r²SCAN gives an O atom (bonded to 2 In and 1 Zn; 3.47 Å from the defect) at interstitial H (charge +1; as a hydroxyl; nearest metals Ga at 2.4 Å, Ga at 2.5 Å, In at 2.7 Å, Ga at 2.8 Å and In at 3.5 Å) in amorphous InGaZnO$_{4}$ with a low mass density of 5.53 g cm⁻³ (remark: such values missed their lab check; a learned potential made the glass) a ¹⁷O quadrupolar coupling constant C_Q of 5.05 MHz and a quadrupolar asymmetry parameter η$_{Q}$ of 0.43.